Simulation summary

With AMSET without the carriers' screening of phonons (r2SCAN's bands fitted to HSE06's, with spin-orbit coupling), we obtain for chalcopyrite copper aluminium diselenide a p-type carrier mobility at 600 K computed with AMSET of 17 cm2/V·s, an AMSET power factor S²σ at optimal hole doping at 600 K of 16.6 μW/(cm K²), an AMSET thermopower at 600 K for 10¹⁹ cm⁻³ hole doping of 439 μV/K, a peak p-type ZT at 600 K with an assumed lattice thermal conductivity of 0.57, a μ_h (AMSET, 600 K, second-best axis) of 16 cm2/V·s and an inverse hole lifetime due to polar phonons in the impurity-free crystal at 600 K of 95.2 per ps.